[r2SCAN] NiPd3Se4 [P42/m]: reflectance (450 nm) = 47 %, reflectance (550 nm) = 46 %, reflectance (633 nm) = 48 %, reflectance (650 nm) = 48 %
[r2SCAN] ZrCuGaAl [Pmmm]: reflectance (450 nm) = 50 %, reflectance (550 nm) = 44 %, reflectance (633 nm) = 45 %, reflectance (650 nm) = 45 %
[r2SCAN] HfZn6Zr [P-6m2]: reflectance (450 nm) = 49 %, reflectance (550 nm) = 53 %, reflectance (633 nm) = 53 %, reflectance (650 nm) = 54 %
[r2SCAN] B2Nb5P [I4/mcm]: reflectance (450 nm) = 49 %, reflectance (550 nm) = 51 %, reflectance (633 nm) = 54 %, reflectance (650 nm) = 54 %
[r2SCAN] Co2MgY2 [P4/mbm]: reflectance (450 nm) = 60 %, reflectance (550 nm) = 56 %, reflectance (633 nm) = 57 %, reflectance (650 nm) = 57 %
[r2SCAN] GaTi2Zn3 [Pmm2]: reflectance (450 nm) = 39 %, reflectance (550 nm) = 43 %, reflectance (633 nm) = 48 %, reflectance (650 nm) = 49 %
[r²SCAN+rVV10] SrCaRhZn [R3m]: reflectance (450 nm) = 48 %, reflectance (550 nm) = 52 %, reflectance (633 nm) = 50 %, reflectance (650 nm) = 51 %
[r2SCAN] Y3Ni2Rh2Si4 [Immm]: reflectance (450 nm) = 40 %, reflectance (550 nm) = 47 %, reflectance (633 nm) = 50 %, reflectance (650 nm) = 51 %
[r2SCAN] AuCaO6Pt2 [Cmmm]: reflectance (450 nm) = 29 %, reflectance (550 nm) = 25 %, reflectance (633 nm) = 25 %, reflectance (650 nm) = 24 %
[r2SCAN] As3GeHf4 [P-3m1]: reflectance (450 nm) = 39 %, reflectance (550 nm) = 43 %, reflectance (633 nm) = 50 %, reflectance (650 nm) = 51 %
[r2SCAN] BaGe2Ni5 [Immm]: reflectance (450 nm) = 52 %, reflectance (550 nm) = 54 %, reflectance (633 nm) = 59 %, reflectance (650 nm) = 60 %
[r2SCAN] Nb6Rh2Ta [C2/m]: reflectance (450 nm) = 59 %, reflectance (550 nm) = 68 %, reflectance (633 nm) = 71 %, reflectance (650 nm) = 71 %